Calculated properties

crystal, case, theory, remark, unrelaxed work of separation at the weakest rigid cut [J/m^2], "relaxed W_sep, weakest rigid-cut plane [J/m^2]", "rigid-cut work of separation, lower W/TiN [J/m^2]", unrelaxed work of separation of the TiN/upper W interface [J/m^2]
body-centred cubic W(110) / melt-quenched TiN / body-centred cubic W(110) structure with a TiN thickness near 5 Å, "the lowest in energy of 3 small samples, listed from the bottom up, close-packed rows parallel", PBEsol, the same calculation in r2SCAN missed its lab check; a learned potential made the glass; the film has reacted with the leads, 5.39, 4.18, 6.76, 6.10